Simulation summary

compound; space group; system; theory; result
Co2AgAl; P-6m2; -; r²SCAN+rVV10; "density of states within about 0.2 eV of the Fermi level 0.532 states/eV per atom; mean Fermi velocity 3.591 10⁵ m/s; spin polarisation near the Fermi level -29.88 %; largest spin moment on one atom 1.632 μB"
NbNiSi(001) surface; Pnma; 3.5 Å thick; PBEsol; density of states within about 0.2 eV of the Fermi level 0.828 states/eV per atom